Simulation summary

CGeSi4 (Imm2) was studied in PBEsol, where its formation energy equals 0.2 eV/atom. Within PBE+D3(BJ), B8N6PAs (Pmm2) is found to have a formation energy of -0.4 eV/atom. Sn2CSi2 (R3m) was studied in SevenNet-0 (machine-learned potential), where its formation energy equals 0.6 eV/atom. Within PBEsol, LaBiAl2O6 (P4/mmm) (remark: doubtful: it includes the strain energy of another functional's geometry) is found to have a formation energy of -2.8 eV/atom. Within revTPSS, CoIrPt2CuAl5 (Pm) (remark: doubtful: it includes the strain energy of another functional's geometry) is found to have a formation energy of -0.7 eV/atom. Within PBEsol, Ag3LiS2 (Ibam) is found to have a formation energy of -0.4 eV/atom. SrMnSn2 (I4/mmm) was studied in PBE (remark: not the ground state), where its formation energy equals -0.2 eV/atom. ReSTe (P-6m2) was studied in r2SCAN+rVV10 (remark: doubtful: it includes the strain energy of another functional's geometry), where its formation energy equals 0.0 eV/atom. Within PBEsol+D3(BJ), PbHgSeTe (Pmm2) is found to have a formation energy of -0.1 eV/atom. Within r²SCAN, PdNi3GeSi3 (Pm) (remark: doubtful: it includes the strain energy of another functional's geometry) is found to have a formation energy of -0.4 eV/atom. HfTaNbVO8 (Cmm2) was studied in BLYP (remark: doubtful: it includes the strain energy of another functional's geometry), where its formation energy equals -3.0 eV/atom. VMnB4 (Pmmm) was studied in PBE, where its formation energy equals -0.5 eV/atom. Sr2RuSnO6 (P4/mcc) was studied in PBE (remark: doubtful: it includes the strain energy of another functional's geometry), where its formation energy equals -2.0 eV/atom. Pt2Ni2GeSi3 (Pm) was studied in PBEsol, where its formation energy equals -0.6 eV/atom. SnPtS2Se2 (P3m1) was studied in optB88-vdW (remark: doubtful: it includes the strain energy of another functional's geometry), where its formation energy equals -0.4 eV/atom. MgCdSSe (R3m) was studied in PBE, where its formation energy equals -0.9 eV/atom. Within LAK, Co4GeSi3 (R3) (remark: doubtful: it includes the strain energy of another functional's geometry) is found to have a formation energy of -0.1 eV/atom. BiSbS3 (R3m) was studied in r²SCAN (remark: doubtful: it includes the strain energy of another functional's geometry), where its formation energy equals -0.3 eV/atom. Ru3Co2Al5 (P2/m) was studied in SevenNet-0 (machine-learned potential), where its formation energy equals -0.7 eV/atom. CoCu3Al3 (Imm2) was studied in PBE (remark: doubtful: it includes the strain energy of another functional's geometry), where its formation energy equals -0.2 eV/atom. Within PET-OMAD-S (machine-learned potential), ScAlN2 (C2/m) is found to have a formation energy of -1.7 eV/atom. Within PET-MAD-S 1.6 (machine-learned potential), BeGeCTe (I212121) is found to have a formation energy of 0.4 eV/atom. Within PBEsol, Zr2TiN3 (Immm) is found to have a formation energy of -1.9 eV/atom. Ir2GaBi (P-6m2) was studied in PBE, where its formation energy equals 0.0 eV/atom. Within PBEsol, TiSiO4 (titanium orthosilicate) (C2) is found to have a formation energy of -3.0 eV/atom. Hf3ZrN4 (C2/m) was studied in PET-MAD-S 1.6 (machine-learned potential), where its formation energy equals -1.9 eV/atom. SnSiSb2 (P4/mmm) was studied in PBEsol, where its formation energy equals 0.3 eV/atom. TaNbSi2 (R-3m) was studied in revPBE (remark: doubtful: it includes the strain energy of another functional's geometry), where its formation energy equals -0.1 eV/atom. LaAg (Pm-3m) was studied in vdW-DF-C09, where its formation energy equals -0.2 eV/atom. La2AgPbSi2 (Imm2) was studied in optB88-vdW (remark: doubtful: it includes the strain energy of another functional's geometry), where its formation energy equals -0.4 eV/atom. HfTa3O8 (Cmmm) was studied in PBE (remark: doubtful: it includes the strain energy of another functional's geometry), where its formation energy equals -2.7 eV/atom. Within SevenNet-0 (machine-learned potential), LiMn2Se4 (Fd-3m) is found to have a formation energy of -0.6 eV/atom.